DFT results

GeGa2Se2Te2 (space group I-4m2) by r2SCAN => density 5.996 g/cm³, mean distance to the nearest neighbour 2.694 Å, lattice constant a 5.551 Å, lattice constant c 11.24 Å, mean distance from the Ga site to its 6 nearest neighbours 2.746 Å